DFT results

## Cu8Ge (I4/mmm), +1% biaxial strain in (001), no Poisson relaxation
r2SCAN results
mean nearest-neighbour distance: 2.544 Å
minimum first-shell distance around Ge: 2.582 Å
longest Ge–X distance (X = first-shell neighbor): 2.596 Å

## V3In (P4/mmm)
r2SCAN+SOC results
volume: 15.1 A^3/atom

## MnPd4CuGa2 (P4/mmm), at a pressure of 3 GPa
PBEsol results
net spin moment: 0.00 Bohr magnetons per atom

## CoNi4Cu3 (P2/m), (001) in-plane biaxial strain of -1%
HSE06 results
calculated band gap: 0.00 eV

## Na2CAs2 (I4/mmm)
WC results
electron effective mass m*: 0.39 m0

## InVO4 (I41/a), +3% shear deformation between [100] and [001]
B1WC results
calculated Eg (direct): 3.199 eV

## pyrochlore Ca2Ru2O7
LDA results
remark: doubtful: it includes the strain energy of another functional's geometry
E_form: -2.16 eV atom⁻¹

## Sn2SiSe3S (Cm), Cm-type order, 33% pairs of dissimilar atoms
r2SCAN results
D_calc: 4.201 g/cm3
mean nearest-neighbour distance: 2.374 Å
lattice constant a: 11.57 Å
b lattice parameter: 7.712 Å
lattice constant c: 9.898 Å
conventional unit-cell parameter β: 107.0 °

## Hf2MnRh (P4/mmm)
HSE12 results
calculated band gap: 0.00 eV

## CrV2WN4 (P-6m2), +1.5% uniaxial strain along [0001]
PBEsol results
density of states within about 0.2 eV of the Fermi energy: 0.541 states/eV per atom
E_strained − E_unstrained: 4.671 meV atom⁻¹
applied uniaxial stress (σ > 0 for tension): 11.78 GPa

## hcp Cu (P63/mmc), +3% biaxial strain in the (0001) plane
r2SCAN results
softest optical mode frequency at q = 0 (negative if unstable): 129.8 cm-1

## γ-SeO2 (Pmc21), -2% biaxial strain in the (001) plane
r2SCAN+D3(BJ) results
lattice constant a: 4.982 Å
b lattice parameter: 4.400 Å
lattice constant c: 15.05 Å
D_calc: 4.469 g/cm3
mean nearest-neighbour distance: 1.691 Å
minimum first-shell distance around O: 1.635 Å
lab value: unstrained SeO2 (selenolite, P42/mbc): density = 4.16 g/cm³ (calculated from X-ray cell)

## CaB2F8 (P-3m1), +1.6% biaxial strain in the (0001) plane
r2SCAN0 results
calculated Eg (direct): 11.36 eV

## Ba3CaTi4O10 (I4/mmm)
PBEsol results
incompressibility: 134 GPa

## Pd2As (Cmc21)
AM05 results
density of states within about 0.4 eV of the Fermi energy: 0.385 states/eV per atom

## Hg3BeTe4 (R3m)
PBEsol results
incompressibility: 44 GPa